Simulation summary

Ag2CuAl (C2/m); DFT-PBEsol; volume 15 Å3/atom
VRuAg2 (P4/nmm); DFT (r2SCAN); volume 15 Å3/atom